Ca2Au3In (Imm2)
functional: r2SCAN
number of electrons in occupied 5d states per Au atom: 9.8
occupied Au 5d band center relative to the Fermi level: -4.77 eV
number of electrons in occupied 5s states per In atom: 1.6
occupied In 5s band center relative to the Fermi level: -5.48 eV
number of electrons in occupied 5p states per In atom: 2.5
occupied In 5p band center relative to the Fermi level: -2.43 eV

RhPt3Sb4 (P2/m)
functional: r2SCAN
number of electrons in occupied 4d states per Rh atom: 8.5
occupied Rh 4d band center relative to the Fermi level: -2.79 eV
number of electrons in occupied 5d states per Pt atom: 9.0
occupied Pt 5d band center relative to the Fermi level: -3.99 eV
number of electrons in occupied 5s states per Sb atom: 1.7
occupied Sb 5s band center relative to the Fermi level: -10.00 eV

Nb4B3C2 (Cmcm)
functional: r2SCAN
number of electrons in occupied 4d states per Nb atom: 4.0
number of electrons in occupied 2p states per B atom: 2.4
number of electrons in occupied 2p states per C atom: 3.2
occupied C 2p band center relative to the Fermi level: -4.54 eV

(NH4)2Mn(SO4)F3 (P2_1/c)
functional: r2SCAN+U+rVV10
number of electrons in occupied 2p states per N atom: 4.2
normalized first moment of the occupied N 2p projected density of states about the VBM: -7.15 eV
number of electrons in occupied 1s states per H atom: 0.4
normalized first moment of the occupied H 1s projected density of states about the VBM: -7.40 eV
number of electrons in occupied 3d states per Mn atom: 4.8
normalized first moment of the occupied Mn 3d projected density of states about the VBM: -3.45 eV

SrNi12Si6 (R-3m)
functional: r2SCAN
number of electrons in occupied 3d states per Ni atom: 8.9
occupied Ni 3d band center relative to the Fermi level: -2.33 eV
number of electrons in occupied 3p states per Si atom: 3.1
occupied Si 3p band center relative to the Fermi level: -4.51 eV

BaSc2Si3O10 (P2_1/m)
functional: r2SCAN
number of electrons in occupied 5p states per Ba atom: 5.9
normalized first moment of the occupied Ba 5p projected density of states about the VBM: -10.12 eV
number of electrons in occupied 3d states per Sc atom: 1.1
normalized first moment of the occupied Sc 3d projected density of states about the VBM: -2.71 eV
number of electrons in occupied 3p states per Si atom: 0.9
normalized first moment of the occupied Si 3p projected density of states about the VBM: -4.09 eV

Ba2PdAl4Si3 (P-4m2)
functional: r2SCAN
number of electrons in occupied 3p states per Si atom: 3.2
occupied Si 3p band center relative to the Fermi level: -3.49 eV

Y2TiAl3 (R-3m)
functional: r2SCAN
number of electrons in occupied 4d states per Y atom: 2.1
occupied Y 4d band center relative to the Fermi level: -1.71 eV
number of electrons in occupied 3d states per Ti atom: 2.8
occupied Ti 3d band center relative to the Fermi level: -1.05 eV
number of electrons in occupied 3p states per Al atom: 2.4
occupied Al 3p band center relative to the Fermi level: -2.49 eV

YbNi2H6 (P6/mmm)
functional: r2SCAN
number of electrons in occupied 1s states per H atom: 1.2
occupied H 1s band center relative to the Fermi level: -5.97 eV

C14H13CoNO7 (P-1)
functional: r2SCAN+rVV10
number of electrons in occupied 2p states per N atom: 2.7
normalized first moment of the occupied N 2p projected density of states about the VBM: -6.67 eV
number of electrons in occupied 1s states per H atom: 0.6
normalized first moment of the occupied H 1s projected density of states about the VBM: -7.40 eV
number of electrons in occupied 3d states per Co atom: 7.2
normalized first moment of the occupied Co 3d projected density of states about the VBM: -1.86 eV

La2NiSn (Pnma)
functional: r2SCAN
number of electrons in occupied 5d states per La atom: 2.2
occupied La 5d band center relative to the Fermi level: -1.79 eV
number of electrons in occupied 4f states per La atom: 0.2
occupied La 4f band center relative to the Fermi level: -1.34 eV
number of electrons in occupied 3d states per Ni atom: 8.8
occupied Ni 3d band center relative to the Fermi level: -1.79 eV

LuYO3 (P6_3/mmc)
functional: r2SCAN
number of electrons in occupied 2p states per O atom: 4.9
normalized first moment of the occupied O 2p projected density of states about the VBM: -2.05 eV

C10H10O4 (P-1)
functional: r2SCAN+rVV10
number of electrons in occupied 2p states per C atom: 2.7
normalized first moment of the occupied C 2p projected density of states about the VBM: -4.45 eV
number of electrons in occupied 1s states per H atom: 0.7
normalized first moment of the occupied H 1s projected density of states about the VBM: -5.18 eV
number of electrons in occupied 2p states per O atom: 4.6
normalized first moment of the occupied O 2p projected density of states about the VBM: -3.62 eV

Rb2NiMnSe4 (Fddd)
functional: r2SCAN+rVV10
number of electrons in occupied 4p states per Rb atom: 6.0
occupied Rb 4p band center relative to the Fermi level: -10.87 eV
number of electrons in occupied 3d states per Ni atom: 8.5
occupied Ni 3d band center relative to the Fermi level: -2.44 eV
number of electrons in occupied 3d states per Mn atom: 5.4
occupied Mn 3d band center relative to the Fermi level: -2.80 eV

Bi2Sn2Te5 (P-3m1)
functional: r2SCAN+rVV10
number of electrons in occupied 6s states per Bi atom: 2.0
normalized first moment of the occupied Bi 6s projected density of states about the VBM: -11.16 eV
number of electrons in occupied 6p states per Bi atom: 2.6
number of electrons in occupied 5s states per Sn atom: 1.9
normalized first moment of the occupied Sn 5s projected density of states about the VBM: -6.17 eV
number of electrons in occupied 5p states per Sn atom: 2.0

LiAgTcCl6 (P-31c)
functional: r2SCAN
number of electrons in occupied 4d states per Ag atom: 9.9
normalized first moment of the occupied Ag 4d projected density of states about the VBM: -1.82 eV
number of electrons in occupied 4d states per Tc atom: 5.1
normalized first moment of the occupied Tc 4d projected density of states about the VBM: -3.16 eV
number of electrons in occupied 3p states per Cl atom: 5.5
normalized first moment of the occupied Cl 3p projected density of states about the VBM: -2.69 eV

Ti2Pd2Au2InAl (P-4m2)
functional: r2SCAN
number of electrons in occupied 3d states per Ti atom: 2.8
occupied Ti 3d band center relative to the Fermi level: -2.10 eV
number of electrons in occupied 4d states per Pd atom: 9.3
occupied Pd 4d band center relative to the Fermi level: -3.54 eV
number of electrons in occupied 5d states per Au atom: 9.5
occupied Au 5d band center relative to the Fermi level: -5.61 eV

Sr2ScNpO6 (P21/c)
functional: r2SCAN+U
number of electrons in occupied 3d states per Sc atom: 1.2
normalized first moment of the occupied Sc 3d projected density of states about the VBM: -3.67 eV
number of electrons in occupied 6d states per Np atom: 1.7
normalized first moment of the occupied Np 6d projected density of states about the VBM: -4.13 eV
number of electrons in occupied 5f states per Np atom: 3.6
normalized first moment of the occupied Np 5f projected density of states about the VBM: -1.84 eV

Sr2PdSnO6 (P21/c)
functional: r2SCAN
number of electrons in occupied 4d states per Pd atom: 7.9
normalized first moment of the occupied Pd 4d projected density of states about the VBM: -3.64 eV
number of electrons in occupied 5s states per Sn atom: 0.6
normalized first moment of the occupied Sn 5s projected density of states about the VBM: -7.08 eV
number of electrons in occupied 5p states per Sn atom: 0.9
normalized first moment of the occupied Sn 5p projected density of states about the VBM: -4.31 eV

Hf2Au2Zn15 (R-3m)
functional: r2SCAN
number of electrons in occupied 5d states per Hf atom: 3.8
occupied Hf 5d band center relative to the Fermi level: -2.14 eV
number of electrons in occupied 5d states per Au atom: 9.7
occupied Au 5d band center relative to the Fermi level: -5.20 eV
number of electrons in occupied 3d states per Zn atom: 10
occupied Zn 3d band center relative to the Fermi level: -7.91 eV

Pd2PtAgAu4 (P4/mmm)
functional: r2SCAN
number of electrons in occupied 4d states per Pd atom: 9.4
occupied Pd 4d band center relative to the Fermi level: -2.11 eV
number of electrons in occupied 5d states per Pt atom: 9.2
occupied Pt 5d band center relative to the Fermi level: -2.31 eV
number of electrons in occupied 4d states per Ag atom: 9.9
occupied Ag 4d band center relative to the Fermi level: -4.30 eV

RbPbGaTe3 (Cmcm)
functional: r2SCAN+rVV10
number of electrons in occupied 4p states per Rb atom: 6.0
normalized first moment of the occupied Rb 4p projected density of states about the VBM: -11.52 eV
number of electrons in occupied 6s states per Pb atom: 1.9
normalized first moment of the occupied Pb 6s projected density of states about the VBM: -7.34 eV
number of electrons in occupied 6p states per Pb atom: 1.8
number of electrons in occupied 4s states per Ga atom: 1.2

SmCrB4 (Pbam)
functional: r2SCAN
number of electrons in occupied 5d states per Sm atom: 2.1
occupied Sm 5d band center relative to the Fermi level: -3.83 eV
number of electrons in occupied 3d states per Cr atom: 4.9
occupied Cr 3d band center relative to the Fermi level: -2.52 eV
number of electrons in occupied 2p states per B atom: 2.5
occupied B 2p band center relative to the Fermi level: -4.13 eV

Ti6Zn5Ga (Cmmm)
functional: r2SCAN
number of electrons in occupied 4p states per Ga atom: 3.0
occupied Ga 4p band center relative to the Fermi level: -2.98 eV

SrCuSi2 (P2_1/m)
functional: r2SCAN
number of electrons in occupied 3d states per Cu atom: 9.7
occupied Cu 3d band center relative to the Fermi level: -3.57 eV
number of electrons in occupied 3p states per Si atom: 3.3
occupied Si 3p band center relative to the Fermi level: -3.01 eV

Zr4Zn2In (Cc)
functional: r2SCAN
number of electrons in occupied 5p states per In atom: 2.6
occupied In 5p band center relative to the Fermi level: -2.03 eV

FrNiNbO2F4 (C2)
functional: r2SCAN+U
number of electrons in occupied 3d states per Ni atom: 8.1
normalized first moment of the occupied Ni 3d projected density of states about the VBM: -1.78 eV
number of electrons in occupied 4d states per Nb atom: 2.4
normalized first moment of the occupied Nb 4d projected density of states about the VBM: -3.75 eV
number of electrons in occupied 2p states per O atom: 4.8
normalized first moment of the occupied O 2p projected density of states about the VBM: -2.02 eV

Sr3PtIn3 (C2/m)
functional: r2SCAN
number of electrons in occupied 5d states per Pt atom: 9.2
occupied Pt 5d band center relative to the Fermi level: -3.03 eV
number of electrons in occupied 5s states per In atom: 1.5
occupied In 5s band center relative to the Fermi level: -5.31 eV
number of electrons in occupied 5p states per In atom: 2.6
occupied In 5p band center relative to the Fermi level: -1.72 eV

Sc4Ni2In5 (P2/m)
functional: r2SCAN
number of electrons in occupied 5p states per In atom: 2.3
occupied In 5p band center relative to the Fermi level: -2.72 eV

Ba8RhAgAu2 (P2/m)
functional: r2SCAN
number of electrons in occupied 5p states per Ba atom: 6.0
occupied Ba 5p band center relative to the Fermi level: -14.48 eV
number of electrons in occupied 4d states per Rh atom: 9.1
occupied Rh 4d band center relative to the Fermi level: -1.88 eV
number of electrons in occupied 4d states per Ag atom: 9.9
occupied Ag 4d band center relative to the Fermi level: -5.25 eV

Ba2SiN2 (Cmce)
functional: r2SCAN
number of electrons in occupied 5p states per Ba atom: 5.9
occupied Ba 5p band center relative to the Fermi level: -13.49 eV
number of electrons in occupied 3p states per Si atom: 1.9
occupied Si 3p band center relative to the Fermi level: -3.37 eV
number of electrons in occupied 2p states per N atom: 4.5
occupied N 2p band center relative to the Fermi level: -3.00 eV

Ga4SnSb2Se (I-42m)
functional: r2SCAN+rVV10
number of electrons in occupied 4s states per Ga atom: 1.2
normalized first moment of the occupied Ga 4s projected density of states about the VBM: -6.72 eV
number of electrons in occupied 4p states per Ga atom: 1.9
number of electrons in occupied 5s states per Sn atom: 1.2
normalized first moment of the occupied Sn 5s projected density of states about the VBM: -7.48 eV
number of electrons in occupied 5p states per Sn atom: 2.7